{"formula": "ZnCuRhLa", "sg": "R3m, no. 160", "xc": "r²SCAN", "hyperbolic window width [eV]": 0.00, "average interband dielectric loss factor ε″ over the 800–2500 nm band": 38}
{"formula": "ZnPdMg6", "sg": "I4/mmm, no. 139", "xc": "r²SCAN", "hyperbolic window width [eV]": 0.00, "average interband dielectric loss factor ε″ over the 800–2500 nm band": 42}
{"formula": "ordered ScTe0.75Se0.25", "sg": "Cmmm, no. 65", "xc": "r²SCAN", "hyperbolic window width [eV]": 0.00, "average interband dielectric loss factor ε″ over the 800–2500 nm band": 21}
{"formula": "BiGa3", "sg": "P4mm, no. 99", "xc": "r²SCAN", "hyperbolic window width [eV]": 0.00, "average interband dielectric loss factor ε″ over the 800–2500 nm band": 57}